Cs3Mo2N5 (space group R-3c), element: Cs by the filling of voids (r2SCAN) → Cs atoms taken up per formula unit 0.17